Computed values

[r2SCAN] interstitial fluorine in low-density amorphous InGaZnO4 (4.75 g/cm³), charge -1, as a fluoride ion, with F bonded to Zn at 2.19 Å, In at 2.22 Å, Zn at 2.37 Å (remark: a learned potential made the glass): highest harmonic wavenumber of the defect's atoms, with the host held = 323 cm-1, Bader charge of that F = -0.82 e